crystal; case; functional; remark; removal energy at the easiest site found, with any ligands taken from the surface [eV]
initially bare GaAs(110), after adsorbing 1.5 F per nm²; removal of one surface atom as GaF(g), 1.35 nm² cell; HSE06//r2SCAN+rVV10; "not checked against measurements; a rebuilt layer, which a real surface needn't reach; an upper bound"; 2.24
N-adsorbed Ge(100) (θ = 12.5 N/nm², clean starting surface: p(2×2), buckled dimers); removal of one surface atom as Ge(g), lateral cell area of 1.28 nm²; RPBE//r2SCAN+rVV10; "not checked against measurements; a rebuilt layer, which a real surface needn't reach; an upper bound"; 4.16